Simulation summary

- CrF2 (space group P21/c): HSE06 computed smallest direct band-gap energy E$_g$,dir 3.91 eV